Computed values

With PBEsol, we obtain for Mg substituting for Si at the (110) twin boundary in MnP-type NiSi (one solute atom per 0.68 nm²) (remark: not checked against measurements; the fracture surfaces are metastable) a Rice-Wang embrittlement energy per solute atom, signed negative for embrittlers and positive for cohesion enhancers, solute at its lowest-energy site on either fracture surface of -0.64 eV.
With one-shot HSE06 on r2SCAN+rVV10 orbitals and geometries, we obtain for a free-standing (010) film of 6 cation layers cut from polar orthorhombic (Pca21) Hf0.5Zr0.5O2 (polar axis c, Hf and Zr in alternate planes, with 4 H2O taken up on each face per 27 Å² cell) (remark: this method missed its lab check; some molecules are loosely bound and turn easily; sensitive to the arrangement of H; the k-mesh can miss a band edge) a mean bulk-based ionization potential (IP) of the top and bottom surfaces of 8.52 eV.
With B2GP-PLYP-D3(BJ)//ωB97X-D3(BJ), we obtain for the gas-phase ion-pair formation e⁻ + SiMeF2 → SiF2⁻ + CH3⁺ + e⁻ (remark: not checked against measurements) a thermodynamic threshold energy at 0 K of 11.30 eV.
With ωB97M-V/SMD//B3LYP-D4, we obtain for Si-O bond breaking by HF₂⁻(aq) in SiO₂ modeled as a Si(OH)F₂-OSiH₃ cluster (2 further explicit waters, etchant at 1 mol/L, associative path) (remark: this method missed its lab check; the change with temperature is unreliable) a Gibbs free energy barrier at 80 °C (largest rise from the reactants or any preceding minimum) of 41.1 kJ mol⁻¹ and a log₁₀(k_TST/s⁻¹) per bond (80 °C, [etchant] = 1 M) of 6.8.
Calculations on the reaction OH(surface) + 1/2 Cl2(g) → Cl(surface) + 1/2 O2(g) + 1/2 H2(g) on slab of GaN(0001) passivated with OH on ¾ of its uppermost Ga atoms and H₂O on the remaining ¼, after one-for-one replacement of OH by Cl to a coverage of 8.6 Cl/nm² (1.05 nm² cell) with HSE06//r2SCAN+rVV10 (remark: not checked against measurements; a rebuilt layer, which a real surface needn't reach; the polar slab has an unscreened field; the starting surface has a lower form) yield an average reaction energy from zero to this coverage of 1.37 eV.
With LDA on r2SCAN+rVV10 geometries, we obtain for a vacuum-separated HfO₂ (110) slab containing 6 cation planes and constructed from the tetragonal structure (space group P42/nmc) (indexed on a 3.6 × 3.6 × 5.2 Å cell, with 2 NH3 taken up on each face per 26 Å² cell) (remark: not checked against measurements) a ΔE_bulk of the parent phase relative to the m-phase (P21/c) of 114.6 meV per cation.
Calculations on a vacancy of O next to interstitial H in α-quartz SiO2 in P3221 (charge 0, spin 1/2, about C1 symmetry, nucleus: O with 2 Si at 1.61 Å, 2.94 Å from the atom with the most spin) with r2SCAN on HSE06 geometries (remark: this charge is never the stable one; in a test radical the isotropic part was over 25% off the all-electron value) yield an isotropic hyperfine parameter a for ¹⁷O of -65.3 MHz and an anisotropic part b of the ¹⁷O hyperfine interaction (A∥ = a_iso + 2b) of -7.53 MHz.
Calculations on the Co-doped Σ3 (111)[11̄0] coherent twin grain boundary of fcc Cu (substituting for Cu, 1.51 solute atoms per nm²) with LDA + Landauer transport (remark: the same calculation in r2SCAN missed its lab check on pure metals' clean boundaries; the solute hardly binds there; the solute's site lies off the boundary plane; the functionals differ widely on the added resistance; what a magnetic solute adds depends strongly on the functional; may not be converged) yield an excess specific resistance relative to the clean boundary of 0.123 fΩ m², a RA product of 0.148 fΩ m², an average probability of electron reflection of 14.2 % and a Landauer G/A of 0.9580 ×10¹⁵ S/m².